DFT results

[G0W0 from r²SCAN, with spin-orbit coupling where it matters, averaged at 300 K, over all directions] InBiTe in #62: G0W0 avg. electron mass m* = 0.198 m₀
[G0W0 from r²SCAN, with spin-orbit coupling where it matters, averaged at 300 K, over all directions] ZnSiAsP in #24: G0W0 avg. electron mass m* = 0.408 m₀
[G0W0 from r²SCAN, with spin-orbit coupling where it matters, averaged at 300 K, over all directions] ilmenite-type VCuO₃ in #148, start: r²SCAN, carriers: electrons: G0W0 avg. electron mass m* = 3.38 m₀
[G0W0 from r²SCAN, with spin-orbit coupling where it matters, averaged at 300 K, over all directions] ordered GaSe₀.₇₅S₀.₂₅ in #186: G0W0 avg. electron mass m* = 0.261 m₀